{"compound": "reaction Mo((CH3)3CN)2Cl2* + B* → Mo((CH3)3CN)2Cl* + BCl* on Mo(110) precovered with 24.0 B per nm²", "system": "1.75 nm² surface supercell", "method": "harmonic transition-state theory on r2SCAN+rVV10//rev-vdW-DF2", "remark": "the same calculation in rev-vdW-DF2 missed its lab check on clean surfaces' barriers; an adsorbed state may be short-lived; the barrier may be far too high, as the path may not begin at the reactant's lowest pose; the search may have missed a lower arrangement of the layer; may be too fast, as any rise to the separated fragments isn't counted", "log10 of the forward rate constant in s⁻¹ at 200 °C, per site at unit coverages": -18.2, "log10 of the forward rate constant in s⁻¹ at 300 °C, per site at unit coverages": -12.2, "log10 of the forward rate constant in s⁻¹ at 400 °C, per site at unit coverages": -8.0}
{"compound": "loss of one F atom from adsorbed SiHF2 to the Ir(100) surface, leaving SiHF* and F*", "method": "harmonic transition-state theory on r2SCAN+rVV10//rev-vdW-DF2", "remark": "the same calculation in rev-vdW-DF2 missed its lab check on barriers; only an estimate, as no saddle converged; further bonds break past the saddle", "log10(kf/s⁻¹) at 200 °C": 6.8, "log10(kf/s⁻¹) at 300 °C": 7.9, "log10(kf/s⁻¹) at 400 °C": 8.7, "base-10 logarithm of the per-site reverse rate constant in s⁻¹ at 300 °C and unit coverages": 13.1}
{"compound": "the reaction Rh(acac)(CO)2* → Rh(CH3C(O)CHC(CH2)O)(CO)2* + H* on Rh(111) precovered with 3.8 CO per nm²", "system": "1.57 nm² cell, acac: acetylacetonate", "method": "harmonic transition-state theory on r2SCAN+rVV10//rev-vdW-DF2", "remark": "the same calculation in rev-vdW-DF2 missed its lab check on clean surfaces' barriers; the slab's lower magnetic state isn't used; may be too fast, as any rise to the separated fragments isn't counted", "log10(kf/s⁻¹) at 200 °C": 9.0, "log10(kf/s⁻¹) at 300 °C": 9.6, "log10(kf/s⁻¹) at 400 °C": 10.0, "base-10 logarithm of the reaction probability per incident gas molecule at 300 °C, if not blocked by the layer": 0.0}
{"compound": "the reaction AlH3(N(CH3)3)* → AlH3* + N(CH3)3* on Al/Ni-terminated NiAl(110) precovered with 2.4 dmap per nm²", "system": "1.64 nm² cell, dmap: 1-dimethylamino-2-propoxide", "method": "harmonic transition-state theory on optB88-vdW//rev-vdW-DF2", "remark": "the same calculation in rev-vdW-DF2 missed its lab check on clean surfaces' barriers; the layer has a lower arrangement that the search missed; the barrier may be far too high, as the path may not begin at the reactant's lowest pose; may be too fast, as any rise to the separated fragments isn't counted", "log10(kf/s⁻¹) at 200 °C": 2.5, "log10(kf/s⁻¹) at 300 °C": 4.3, "log10(kf/s⁻¹) at 400 °C": 5.6}
{"compound": "CH3OH* → CH3O* + H* on Ru(0001) with 1.9 chd per nm²", "system": "1.59 nm² cell, chd: 1,3-cyclohexadiene", "method": "harmonic transition-state theory on rev-vdW-DF2", "remark": "this method missed its lab check on clean surfaces' barriers", "log10(kf/s⁻¹) at 200 °C": 8.3, "log10(kf/s⁻¹) at 300 °C": 9.1, "log10(kf/s⁻¹) at 400 °C": 9.7, "base-10 logarithm of the per-site reverse rate constant in s⁻¹ at 300 °C and unit coverages": 3.6}
{"compound": "reaction CHC* → CH* + C* on theta-CuAl2(101) with mixed Al/Cu termination", "method": "harmonic transition-state theory on RPBE//rev-vdW-DF2", "remark": "the saddle has no imaginary mode on a rigid slab; the surface itself rearranges", "log10(kf/s⁻¹) at 200 °C": 1.2, "log10(kf/s⁻¹) at 300 °C": 3.3, "log10(kf/s⁻¹) at 400 °C": 4.8}
{"compound": "reaction Si2H6* + Cl* → SiH3SiH2* + HCl* on Si-terminated CoSi2(111) precovered with 9.0 Cl per nm²", "system": "1.12 nm² surface supercell", "method": "harmonic transition-state theory on optB88-vdW//rev-vdW-DF2", "remark": "the same calculation in rev-vdW-DF2 missed its lab check on clean surfaces' barriers; the surface itself rearranges; the layer rearranges into a higher form than its reference, and a lower one may exist; the barrier may be too high, as the path starts above the reactants' lowest state; may include a further rebuilding of the surface", "log10 of the forward rate constant in s⁻¹ at 200 °C, per site at unit coverages": -17.0, "log10 of the forward rate constant in s⁻¹ at 300 °C, per site at unit coverages": -12.0, "log10 of the forward rate constant in s⁻¹ at 400 °C, per site at unit coverages": -8.5}
{"compound": "chlorine transfer from adsorbed SiBr3Cl to the Si-terminated HfSi(210) surface (b < c < a setting) to form adsorbed SiBr3", "method": "harmonic transition-state theory on rev-vdW-DF2", "remark": "this method missed its lab check on barriers; the path may rise further; only an estimate, as no saddle converged; further bonds break past the saddle", "log10(kf/s⁻¹) at 200 °C": 12.2, "log10(kf/s⁻¹) at 300 °C": 12.2, "log10(kf/s⁻¹) at 400 °C": 12.2, "base-10 logarithm of the per-site reverse rate constant in s⁻¹ at 300 °C and unit coverages": -9.3, "log10 γ at 300 °C, γ = reaction probability per gas-surface collision": 0.0}
{"compound": "the reaction Hf(NH3)F3* → Hf(NH2)(HF)F2* on Hf/N-terminated HfN(100)", "method": "harmonic transition-state theory on RPBE//rev-vdW-DF2", "log10(kf/s⁻¹) at 200 °C": -4.9, "log10(kf/s⁻¹) at 300 °C": -1.7, "log10(kf/s⁻¹) at 400 °C": 0.5, "log10 of the reverse rate constant in s⁻¹ at 300 °C": 12.4}
{"compound": "AlCl3F(ads) → AlCl3(ads) + F(ads) on RuAl(110) with mixed Al/Ru termination", "method": "harmonic transition-state theory on r2SCAN+rVV10//rev-vdW-DF2", "remark": "the same calculation in rev-vdW-DF2 missed its lab check on barriers; DFT didn't follow the whole path; the slab's lower magnetic state isn't used", "log10(kf/s⁻¹) at 200 °C": 4.5, "log10(kf/s⁻¹) at 300 °C": 6.0, "log10(kf/s⁻¹) at 400 °C": 7.0, "base-10 logarithm of the per-site reverse rate constant in s⁻¹ at 300 °C and unit coverages": 7.4}
{"compound": "reaction ZrCpCl2* → ZrCl2* + (Cp)* on Al-terminated D023-ZrAl3(110)", "method": "harmonic transition-state theory on r2SCAN+rVV10//rev-vdW-DF2", "remark": "the same calculation in rev-vdW-DF2 missed its lab check on barriers; only an estimate, as no saddle converged", "log10(kf/s⁻¹) at 200 °C": -5.1, "log10(kf/s⁻¹) at 300 °C": -1.7, "log10(kf/s⁻¹) at 400 °C": 0.6, "base-10 logarithm of the per-site reverse rate constant in s⁻¹ at 300 °C and unit coverages": 4.6}